Relaxed structures from a DFT study of the Zn vacancy at the Zn core of the 30° Shockley partial in ZnSe (F-43m)

They can include metastable forms and reference structures, such as a clean host or a free molecule. Learned potentials proposed many of the starting structures, and made any amorphous part.

The defect in the perfect supercell (Se288Zn287, charge -1, net moment 1 μB), relaxed in r2SCAN:
575
Lattice="20.8208 -19.63 0 20.8208 19.63 0 0 0 16.0279" pbc="T T T"
Se 20.821 -17.177 0
Zn 23.133 -16.358 0
Se 16.194 -13.905 0
Se 23.135 -13.905 0
Zn 18.508 -13.088 0
Zn 25.451 -13.084 -0.002
Se 11.566 -10.634 0
Se 18.508 -10.632 0
Se 25.449 -10.633 -0.001
Zn 13.88 -9.816 0
Zn 20.824 -9.815 -0.001
Se 13.881 -7.361 0
Se 20.825 -7.36 -0.001
Zn 9.251 -6.544 0
Zn 16.196 -6.543 0
Se 9.254 -4.09 0
Se 16.195 -4.089 -0.001
Se 23.14 -4.089 -0.001
Zn 4.622 -3.273 0
Zn 11.567 -3.27 0
Zn 18.511 -3.27 -0.001
Se 4.627 -0.819 0
Se 11.568 -0.818 0
Se 18.508 -0.816 -0.001
Se 25.452 -0.821 -0.001
Se 39.328 -0.82 0
Zn 6.939 0.001 0
Zn 13.881 0.005 -0.001
Zn 20.824 0.001 -0.001
Se 27.763 2.449 -0.001
Se 6.941 2.453 -0.001
Se 13.88 2.456 -0.001
Se 20.82 2.455 -0.001
Se 34.702 2.453 0
Zn 9.255 3.279 -0.001
Zn 16.191 3.283 -0.001
Zn 23.135 3.271 -0.001
Zn 30.078 3.263 -0.001
Zn 37.013 3.268 -0.001
Se 9.255 5.726 -0.001
Se 23.132 5.726 0
Se 30.075 5.722 0
Zn 25.446 6.542 0
Zn 32.388 6.54 0
Zn 18.498 6.555 -0.001
Se 25.445 8.996 0
Zn 20.806 9.819 0
Zn 27.758 9.813 0
Se 27.759 12.268 0
Zn 16.1 13.072 -0.001
Zn 23.122 13.086 0
Se 23.132 15.54 0
Zn 20.815 19.627 0
Zn 33.582 -6.568 1.939
Zn 19.662 -16.361 2.003
Se 19.664 -13.905 2.003
Se 26.606 -13.904 2.003
Zn 15.037 -13.089 2.003
Zn 21.979 -13.086 2.003
Se 15.037 -10.633 2.003
Se 21.979 -10.632 2.003
Se 28.922 -10.63 2
Zn 10.409 -9.817 2.003
Zn 17.352 -9.815 2.003
Zn 24.297 -9.814 2.001
Zn 31.244 -9.798 1.984
Se 10.41 -7.362 2.004
Se 17.353 -7.36 2.003
Se 24.3 -7.36 2
Se 31.238 -7.354 1.992
Zn 12.723 -6.543 2.003
Zn 19.669 -6.543 2.002
Zn 26.626 -6.547 1.99
Se 5.783 -4.091 2.003
Se 12.725 -4.089 2.003
Se 19.667 -4.088 2.003
Se 26.616 -4.092 1.999
Se 33.54 -4.097 1.994
Zn 8.095 -3.271 2.003
Zn 15.039 -3.269 2.003
Zn 21.985 -3.272 2.001
Zn 28.945 -3.291 1.979
Zn 35.847 -3.289 1.985
Se 1.156 -0.819 2.004
Se 8.097 -0.818 2.003
Se 15.038 -0.817 2.003
Se 21.98 -0.817 2.003
Se 28.924 -0.827 2
Se 35.856 -0.823 2.001
Zn 3.467 -0.001 2.003
Zn 10.41 0.004 2.003
Zn 17.352 0.005 2.003
Zn 24.298 -0.004 2.001
Zn 31.242 -0.017 1.992
Zn 38.164 -0.007 2
Se 31.233 2.446 2.002
Se 3.471 2.453 2.003
Se 10.411 2.454 2.003
Se 17.349 2.457 2.002
Se 24.292 2.452 2.003
Se 38.171 2.452 2.003
Zn 5.784 3.275 2.002
Zn 12.724 3.282 2.002
Zn 19.663 3.277 2.003
Zn 26.608 3.266 2.002
Zn 33.545 3.266 2.002
Se 12.721 5.73 2
Se 19.66 5.729 2.002
Se 26.604 5.723 2.003
Se 33.544 5.724 2.004
Zn 21.973 6.546 2.003
Zn 28.917 6.539 2.003
Zn 8.101 6.553 1.999
Zn 15.03 6.562 1.998
Se 15.025 9.008 1.995
Se 21.972 8.999 2.003
Se 28.916 8.995 2.004
Zn 17.332 9.828 2.001
Zn 24.284 9.815 2.003
Se 17.338 12.276 1.997
Se 24.287 12.268 2.003
Zn 19.645 13.087 2
Zn 26.599 13.085 2.003
Se 19.66 15.541 2.001
Zn 21.968 16.356 2.003
Se 20.82 -17.177 4.007
Zn 23.133 -16.359 4.006
Se 16.194 -13.906 4.007
Se 23.135 -13.905 4.006
Zn 18.507 -13.088 4.007
Zn 25.451 -13.084 4.005
Se 11.566 -10.634 4.007
Se 18.508 -10.633 4.007
Se 25.45 -10.632 4.006
Zn 13.88 -9.816 4.007
Zn 20.824 -9.815 4.006
Zn 27.77 -9.813 4.001
Se 13.881 -7.361 4.007
Se 20.825 -7.36 4.005
Se 27.766 -7.361 4.004
Zn 9.251 -6.544 4.007
Zn 16.196 -6.543 4.007
Zn 23.144 -6.544 4.003
Zn 30.09 -6.549 3.988
Se 9.254 -4.09 4.007
Se 16.196 -4.089 4.007
Se 23.14 -4.09 4.005
Se 30.078 -4.092 4.003
Se 37.01 -4.089 4.004
Zn 4.622 -3.273 4.007
Zn 11.567 -3.27 4.007
Zn 18.511 -3.27 4.006
Zn 25.461 -3.277 4.001
Zn 32.398 -3.284 3.99
Se 4.627 -0.819 4.007
Se 11.568 -0.817 4.007
Se 18.509 -0.816 4.007
Se 25.452 -0.821 4.005
Se 32.389 -0.822 4.005
Se 39.326 -0.819 4.006
Zn 6.939 0.002 4.007
Zn 13.881 0.005 4.006
Zn 20.824 0.001 4.006
Zn 27.771 -0.01 4.001
Zn 34.702 -0.009 4.002
Se 27.763 2.448 4.006
Se 6.941 2.454 4.006
Se 13.88 2.456 4.006
Se 20.82 2.455 4.007
Se 34.701 2.451 4.007
Zn 9.255 3.278 4.006
Zn 16.192 3.28 4.005
Zn 23.135 3.271 4.007
Zn 30.078 3.263 4.005
Zn 37.013 3.267 4.006
Se 9.254 5.728 4.005
Se 16.189 5.731 4.004
Se 23.132 5.726 4.007
Se 30.075 5.721 4.006
Zn 25.446 6.541 4.007
Zn 32.388 6.54 4.007
Zn 11.569 6.555 4.003
Zn 18.501 6.55 4.006
Se 11.565 9.002 4.003
Se 18.5 9.002 4.005
Se 25.445 8.996 4.007
Zn 13.879 9.826 4
Zn 20.812 9.818 4.006
Zn 27.758 9.813 4.007
Se 13.874 12.274 4.007
Se 20.814 12.271 4.006
Se 27.759 12.267 4.007
Zn 16.183 13.085 4.002
Zn 23.125 13.086 4.006
Se 23.132 15.54 4.007
Zn 18.497 16.353 4.005
Zn 20.815 19.627 4.006
Zn 19.662 -16.361 6.01
Se 19.664 -13.905 6.01
Se 26.606 -13.904 6.01
Zn 15.037 -13.089 6.01
Zn 21.979 -13.087 6.01
Se 15.037 -10.633 6.01
Se 21.979 -10.633 6.01
Se 28.919 -10.631 6.009
Zn 10.409 -9.817 6.01
Zn 17.352 -9.815 6.01
Zn 24.296 -9.815 6.01
Se 10.41 -7.362 6.01
Se 17.354 -7.36 6.01
Se 24.295 -7.361 6.009
Se 31.227 -7.359 6.008
Zn 12.724 -6.543 6.01
Zn 19.67 -6.543 6.01
Zn 26.615 -6.546 6.008
Zn 33.54 -6.541 6.01
Se 5.782 -4.091 6.011
Se 12.725 -4.089 6.01
Se 19.668 -4.088 6.01
Se 26.609 -4.091 6.009
Se 33.541 -4.087 6.01
Zn 8.095 -3.271 6.01
Zn 15.039 -3.269 6.01
Zn 21.986 -3.273 6.01
Zn 28.93 -3.28 6.009
Zn 35.855 -3.28 6.01
Se 1.155 -0.819 6.011
Se 8.097 -0.818 6.01
Se 15.038 -0.816 6.01
Se 21.981 -0.818 6.01
Se 28.921 -0.822 6.01
Se 35.856 -0.82 6.011
Zn 3.467 -0.001 6.01
Zn 10.41 0.004 6.01
Zn 17.352 0.005 6.01
Zn 24.298 -0.004 6.01
Zn 31.238 -0.01 6.01
Zn 38.167 -0.006 6.011
Se 31.232 2.45 6.01
Se 3.47 2.453 6.01
Se 10.411 2.455 6.01
Se 17.349 2.458 6.01
Se 24.292 2.452 6.01
Se 38.171 2.452 6.01
Zn 5.784 3.274 6.01
Zn 12.724 3.279 6.01
Zn 19.663 3.276 6.011
Zn 26.608 3.265 6.01
Zn 33.546 3.266 6.01
Se 12.722 5.728 6.01
Se 19.66 5.729 6.011
Se 26.604 5.722 6.011
Se 33.544 5.724 6.01
Zn 8.101 6.549 6.01
Zn 21.973 6.545 6.011
Zn 28.918 6.538 6.011
Zn 15.034 6.552 6.01
Se 15.032 9.001 6.011
Se 21.972 8.999 6.011
Se 28.916 8.994 6.011
Zn 10.417 9.821 6.009
Zn 17.343 9.82 6.011
Zn 24.285 9.814 6.011
Se 17.345 12.272 6.012
Se 24.286 12.268 6.011
Zn 19.655 13.087 6.012
Zn 26.599 13.085 6.011
Se 19.661 15.541 6.011
Zn 21.971 16.356 6.011
Se 20.82 -17.177 8.014
Zn 23.133 -16.359 8.014
Se 16.194 -13.906 8.014
Se 23.135 -13.905 8.014
Zn 18.507 -13.088 8.014
Zn 25.45 -13.084 8.014
Se 11.566 -10.634 8.014
Se 18.508 -10.633 8.014
Se 25.45 -10.632 8.013
Zn 13.88 -9.816 8.014
Zn 20.824 -9.815 8.013
Zn 27.769 -9.813 8.018
Se 13.882 -7.361 8.014
Se 20.825 -7.36 8.014
Se 27.765 -7.361 8.013
Zn 9.251 -6.544 8.014
Zn 16.196 -6.542 8.013
Zn 23.144 -6.544 8.015
Zn 30.088 -6.549 8.027
Se 9.254 -4.09 8.014
Se 16.196 -4.088 8.013
Se 23.14 -4.09 8.014
Se 30.077 -4.092 8.015
Se 37.009 -4.089 8.017
Zn 4.622 -3.273 8.014
Zn 11.567 -3.27 8.014
Zn 18.511 -3.27 8.013
Zn 25.461 -3.277 8.017
Zn 32.397 -3.284 8.03
Se 4.627 -0.819 8.014
Se 11.568 -0.818 8.013
Se 18.509 -0.816 8.013
Se 25.452 -0.821 8.014
Se 32.389 -0.822 8.015
Se 39.326 -0.82 8.015
Zn 6.939 0.002 8.014
Zn 13.881 0.005 8.014
Zn 20.824 0.001 8.014
Zn 27.771 -0.01 8.018
Zn 34.702 -0.009 8.019
Se 27.763 2.448 8.015
Se 6.941 2.454 8.014
Se 13.88 2.456 8.014
Se 20.82 2.455 8.014
Se 34.701 2.451 8.014
Zn 9.255 3.278 8.014
Zn 16.192 3.28 8.015
Zn 23.136 3.271 8.014
Zn 30.078 3.263 8.016
Zn 37.013 3.267 8.015
Se 9.254 5.728 8.014
Se 16.189 5.732 8.017
Se 23.132 5.725 8.014
Se 30.075 5.721 8.014
Zn 25.446 6.541 8.014
Zn 32.388 6.54 8.014
Zn 11.569 6.554 8.016
Zn 18.501 6.55 8.016
Se 11.565 9.001 8.016
Se 18.5 9.002 8.018
Se 25.445 8.996 8.014
Zn 13.878 9.826 8.02
Zn 20.811 9.818 8.016
Zn 27.758 9.812 8.014
Se 13.873 12.273 8.015
Se 20.812 12.271 8.018
Se 27.759 12.267 8.014
Zn 16.182 13.085 8.021
Zn 23.124 13.085 8.016
Se 23.131 15.54 8.015
Zn 18.497 16.353 8.017
Zn 20.815 19.627 8.015
Zn 19.662 -16.361 10.018
Se 19.664 -13.905 10.017
Se 26.606 -13.904 10.017
Zn 15.037 -13.089 10.018
Zn 21.979 -13.087 10.017
Se 15.037 -10.633 10.017
Se 21.979 -10.632 10.017
Se 28.921 -10.63 10.019
Zn 10.409 -9.817 10.017
Zn 17.352 -9.815 10.017
Zn 24.296 -9.814 10.018
Zn 31.243 -9.799 10.034
Se 10.41 -7.362 10.017
Se 17.353 -7.36 10.017
Se 24.299 -7.361 10.018
Se 31.234 -7.355 10.024
Zn 12.724 -6.543 10.017
Zn 19.669 -6.543 10.017
Zn 26.623 -6.547 10.026
Se 5.782 -4.091 10.018
Se 12.725 -4.089 10.017
Se 19.667 -4.088 10.017
Se 26.615 -4.092 10.019
Se 33.539 -4.096 10.026
Zn 8.095 -3.271 10.017
Zn 15.039 -3.269 10.017
Zn 21.985 -3.273 10.018
Zn 28.944 -3.291 10.039
Zn 35.846 -3.289 10.036
Se 1.156 -0.819 10.017
Se 8.097 -0.819 10.017
Se 15.038 -0.817 10.017
Se 21.98 -0.818 10.017
Se 28.923 -0.827 10.02
Se 35.856 -0.823 10.02
Zn 3.467 -0.001 10.017
Zn 10.41 0.003 10.017
Zn 17.352 0.005 10.017
Zn 24.298 -0.004 10.019
Zn 31.241 -0.017 10.028
Zn 38.163 -0.008 10.021
Se 31.233 2.446 10.019
Se 3.471 2.453 10.017
Se 10.411 2.454 10.017
Se 17.349 2.457 10.018
Se 24.292 2.452 10.018
Se 38.171 2.452 10.018
Zn 5.784 3.274 10.018
Zn 12.723 3.281 10.018
Zn 19.663 3.276 10.018
Zn 26.608 3.266 10.018
Zn 33.545 3.266 10.019
Se 12.721 5.729 10.019
Se 19.66 5.729 10.019
Se 26.604 5.723 10.018
Se 33.544 5.724 10.017
Zn 21.973 6.545 10.018
Zn 28.918 6.539 10.018
Zn 8.101 6.553 10.02
Zn 15.03 6.561 10.023
Se 15.024 9.008 10.026
Se 21.972 8.998 10.019
Se 28.917 8.995 10.018
Zn 17.332 9.827 10.022
Zn 24.285 9.814 10.018
Se 17.333 12.276 10.029
Se 24.287 12.268 10.019
Zn 19.642 13.087 10.025
Zn 26.599 13.085 10.018
Se 19.659 15.541 10.021
Zn 21.968 16.355 10.019
Zn 33.574 -6.566 10.078
Se 20.821 -17.177 12.021
Zn 23.133 -16.359 12.021
Se 16.194 -13.905 12.021
Se 23.135 -13.905 12.02
Zn 18.508 -13.088 12.021
Zn 25.45 -13.084 12.021
Se 11.567 -10.634 12.021
Se 18.508 -10.632 12.021
Se 25.448 -10.633 12.02
Zn 13.88 -9.816 12.021
Zn 20.824 -9.815 12.02
Zn 27.768 -9.809 12.027
Se 13.881 -7.361 12.021
Se 20.825 -7.36 12.02
Se 27.779 -7.361 12.022
Zn 9.251 -6.544 12.021
Zn 16.196 -6.543 12.021
Zn 23.144 -6.544 12.021
Se 9.254 -4.09 12.021
Se 16.195 -4.089 12.02
Se 23.14 -4.09 12.021
Se 30.099 -4.107 12.025
Se 37.005 -4.089 12.035
Zn 4.622 -3.273 12.021
Zn 11.567 -3.27 12.021
Zn 18.511 -3.27 12.02
Zn 25.462 -3.279 12.024
Se 4.626 -0.819 12.021
Se 11.568 -0.818 12.02
Se 18.508 -0.816 12.02
Se 25.453 -0.821 12.021
Se 32.394 -0.836 12.024
Se 39.328 -0.82 12.021
Zn 6.939 0.001 12.021
Zn 13.881 0.005 12.021
Zn 20.824 0.001 12.021
Zn 27.773 -0.011 12.025
Zn 34.697 -0.01 12.029
Se 27.763 2.449 12.021
Se 6.941 2.453 12.021
Se 13.88 2.456 12.021
Se 20.82 2.455 12.021
Se 34.702 2.453 12.021
Zn 9.254 3.278 12.021
Zn 16.191 3.282 12.021
Zn 23.135 3.271 12.021
Zn 30.078 3.263 12.022
Zn 37.013 3.267 12.022
Se 9.255 5.725 12.02
Se 16.188 5.732 12.024
Se 23.132 5.726 12.021
Se 30.075 5.722 12.021
Zn 25.446 6.541 12.021
Zn 32.388 6.54 12.021
Zn 11.566 6.569 12.023
Zn 18.498 6.555 12.022
Se 11.562 9.004 12.032
Se 18.497 9.004 12.024
Se 25.445 8.996 12.021
Zn 20.806 9.819 12.022
Zn 27.758 9.813 12.021
Zn 13.86 9.902 12.028
Se 20.812 12.271 12.024
Se 27.759 12.267 12.021
Zn 16.102 13.076 12.032
Zn 23.122 13.085 12.022
Se 23.132 15.54 12.021
Zn 18.482 16.349 12.025
Zn 20.815 19.626 12.021
Zn 30.135 -6.584 12.103
Zn 32.446 -3.318 12.106
Se 13.821 12.307 12.092
Zn 19.663 -16.359 14.024
Se 19.665 -13.904 14.024
Se 26.604 -13.907 14.024
Zn 15.037 -13.089 14.024
Zn 21.979 -13.086 14.024
Se 15.037 -10.633 14.024
Se 21.979 -10.632 14.024
Se 28.917 -10.638 14.023
Zn 10.409 -9.817 14.024
Zn 17.352 -9.815 14.024
Zn 24.297 -9.814 14.024
Zn 31.212 -9.718 14.023
Se 10.41 -7.362 14.024
Se 17.353 -7.36 14.024
Se 24.299 -7.361 14.024
Se 31.372 -7.333 14.018
Zn 26.626 -6.552 14.023
Zn 12.724 -6.543 14.024
Zn 19.669 -6.543 14.024
Se 33.565 -4.232 14.023
Se 5.782 -4.091 14.024
Se 12.724 -4.089 14.024
Se 19.667 -4.089 14.024
Se 26.617 -4.094 14.023
Zn 8.095 -3.271 14.024
Zn 15.038 -3.269 14.024
Zn 21.985 -3.273 14.024
Zn 28.951 -3.295 14.023
Zn 35.76 -3.286 14.027
Se 1.156 -0.819 14.024
Se 8.097 -0.819 14.024
Se 15.038 -0.817 14.024
Se 21.98 -0.818 14.024
Se 28.926 -0.828 14.024
Se 35.863 -0.815 14.025
Zn 3.466 -0.002 14.024
Zn 10.41 0.004 14.024
Zn 17.352 0.005 14.024
Zn 24.298 -0.004 14.024
Zn 31.246 -0.017 14.024
Zn 38.166 -0.006 14.025
Se 31.233 2.447 14.024
Se 3.47 2.452 14.024
Se 10.411 2.454 14.024
Se 17.349 2.457 14.024
Se 24.292 2.452 14.024
Se 38.173 2.455 14.024
Zn 5.783 3.273 14.024
Zn 12.723 3.283 14.024
Zn 19.662 3.278 14.024
Zn 26.608 3.267 14.024
Zn 33.545 3.266 14.024
Se 12.721 5.729 14.024
Se 19.66 5.729 14.025
Se 26.604 5.723 14.025
Se 33.544 5.724 14.024
Zn 21.972 6.546 14.025
Zn 28.918 6.539 14.024
Zn 8.1 6.55 14.024
Zn 15.027 6.574 14.024
Se 15.017 9.013 14.025
Se 21.971 8.999 14.025
Se 28.917 8.995 14.025
Zn 17.319 9.837 14.025
Zn 24.283 9.815 14.025
Se 17.329 12.281 14.027
Se 24.287 12.268 14.025
Zn 19.631 13.085 14.025
Zn 26.599 13.085 14.025
Se 19.659 15.541 14.025
Zn 21.966 16.355 14.025
Zn 30.141 -6.583 15.941
Zn 32.448 -3.317 15.943
Se 13.822 12.311 15.948
Zn 27.769 -9.808 16.019
Se 27.783 -7.36 16.022
Zn 23.144 -6.544 16.026
Se 30.1 -4.107 16.02
Se 37.006 -4.09 16.015
Zn 25.462 -3.279 16.022
Se 32.394 -0.836 16.024
Zn 27.773 -0.011 16.023
Zn 34.698 -0.009 16.021
Se 16.188 5.732 16.025
Zn 11.567 6.571 16.024
Se 11.564 9.006 16.013
Se 18.496 9.004 16.026
Zn 13.862 9.909 16.023
Se 20.813 12.271 16.026
Zn 18.482 16.35 16.025
